{"compound": "Cl1 Rh1 Te1", "space_group": "No. 12", "system": "hole carriers", "method": "r2SCAN + SOC", "remark": "The undoped crystal's own electrons and holes change the coefficient by 10 μV/K or more up to 10¹⁸ per cm³ at 600 K and up to 10¹⁹ at 900 K, and the second set's often at heavier doping and lower temperature too. Those values, of which some even have their sign reversed, hang on the gap, and on giving electrons and holes the same relaxation time. r2SCAN usually makes a gap too narrow. HSE06 gives these bands a gap of 1.63 eV", "S at carrier concentration 1e+18 cm⁻³ and T = 600 K [μV K⁻¹]": 705, "S at carrier concentration 1e+19 cm⁻³ and T = 600 K [μV K⁻¹]": 520, "S at carrier concentration 1e+20 cm⁻³ and T = 600 K [μV K⁻¹]": 324, "S at carrier concentration 1e+21 cm⁻³ and T = 600 K [μV K⁻¹]": 140}